{"formula": "BaMnRuSb₂", "sg": "P4/nmm", "xc": "DFT (r2SCAN)", "largest atomic magnetic moment [μ_B]": 4.15, "μ0M [T]": 0.00, "spin polarization ratio at the Fermi energy (absolute value) [%]": 0.0, "energy of the lowest non-ferromagnetic order relative to the ferromagnetic state [meV per magnetic atom]": -260}
{"formula": "Cr₃V₂O₁₀", "sg": "P2₁", "xc": "r2SCAN+U", "largest atomic magnetic moment [μ_B]": 2.23, "μ0M [T]": 0.63, "energy of the lowest non-ferromagnetic order relative to the ferromagnetic state [meV per magnetic atom]": 3}